{"formula": "diamond cubic Si", "case": "aluminum–boron complex (Al_Si–B_Si), total magnetization (μB): 0 for q = 0, 1 for q = -1", "xc": "DD-r²SCAN", "remark": "such values missed their lab check", "vertical emission energy if radiative (electron capture at charge 0) [eV]": 1.01, "vertical photoionization energy (electron release from charge -1) [eV]": 1.08, "vertical emission energy if radiative (hole capture at charge -1) [eV]": 0.07, "vertical photoionization energy (hole release from charge 0) [eV]": 0.14}
{"formula": "the reaction Al(N(CH3)3)* → Al* + N(CH3)3* on Rh(111) precovered with 9.9 AlCl per nm²", "case": "1.01 nm² cell", "xc": "rev-vdW-DF2", "remark": "the saddle has no imaginary mode on a rigid slab; the surface itself rearranges; the layer rearranges into a higher form than its reference, and a lower one may exist", "zero-point correction to the forward barrier [eV]": -0.06}
{"formula": "amorphous In-Zn oxide (In:Zn = 2:1)", "case": "O atom (bonded to 3 In and 1 Zn; 3.94 Å from the defect) at interstitial H (charge -1; as a hydroxyl; nearest metals Zn at 2.1 Å, Zn at 2.4 Å, In at 2.7 Å, In at 2.8 Å and In at 2.9 Å)", "xc": "LAK on r²SCAN geometries", "remark": "such values missed their lab check; a learned potential made the glass; it may ionize in a larger cell; metals trap two of the electrons, and in HSE06 such forms are almost never as stable as charge +1", "quadrupole coupling C_Q of ¹⁷O [MHz]": -1.67}
{"formula": "amorphous SiO2 with a surface F coverage of 4.1 nm⁻²", "case": "etch step (*O)3SiF + HF(g) + NH3(g) → (*O)2SiF2 + *OH + NH3(g) (HF breaking the Si-O back bond, with NH3 as the proton's relay), reacting Si: initial d(Si-F) = 1.56 Å, d(Si-O) = 1.61, 1.62, 1.64 Å, 1.64 Å bond broken, 1.45 nm² supercell", "xc": "HSE06-D3(BJ)//r²SCAN+rVV10", "remark": "r2SCAN+rVV10 missed its lab check on barriers; one patch of a glass that a learned potential made; one site of one small amorphous model; the surface is metastable, as it has a lower form", "activation barrier (from the adsorbed state) [eV]": 0.41, "transition-state energy (relative to the separated reactants) [eV]": -0.81, "reverse barrier (from the adsorbed products) [eV]": 1.22, "overall barrier (largest rise from any state to a later one, desorption included) [eV]": 0.84}
{"formula": "isolated Mo atom dissolved in compacted a-SiO2", "case": "EF = E_CBM − Eg/2", "xc": "DD-PBE0 on r²SCAN geometries", "remark": "not checked against measurements; the glass is a bond-switching model", "most stable charge state [e]": 2}
{"formula": "Ta2AlC", "sg": "P6_3/mmc", "case": "osmium diffusion by exchange with a vacancy, substituting for Al, as a complex with a vacant Al site", "xc": "DFT (r2SCAN)", "magnetic moment of Os (in the lowest state) [μB]": 0, "relaxation volume (in the lowest state) [Å³]": 2.0, "shortest Os-Al distance (in the lowest state) [Å]": 2.56, "shortest Os-Ta distance (in the lowest state) [Å]": 2.70}
{"formula": "Ge(110) whose top Ge atoms each carry one H, after 26.5 O per nm² have adsorbed", "case": "simulation cell with a 1.36 nm² cross-section parallel to the surface", "xc": "r²SCAN+rVV10", "remark": "a rebuilt layer, which a real surface needn't reach; this method missed its lab check on level shifts", "shift of the vacuum level from the unmodified surface (against the potential deep in the slab) [eV]": 1.53}
{"formula": "a bilayer of GaSe-type In2SeTe (Se-In-In-Te from the bottom) on GaSe-type In2SeTe (Te-In-In-Se from the bottom) in AbbA CbbC stacking", "case": "sites lettered from the bottom, anions in capitals", "xc": "r²SCAN+rVV10", "remark": "not checked against measurements", "energy relative to AbbA BaaB stacking [meV per unit cell]": -3.97, "interlayer spacing between the facing atomic planes [Å]": 2.978, "interlayer shear mode of rigid layers [cm-1]": 14.5, "interlayer breathing mode of rigid layers [cm-1]": 20.9}